V4Mo2MnFe in #25; HSE06; volume 12.8 Å³/atom
BaAuZn2Si in #107; r2SCAN; volume 21.4 Å³/atom